zinc-blende ZnS, Br interstitial migration, q=-1; r2SCAN meta-GGA; 3D migration barrier: 0.39 eV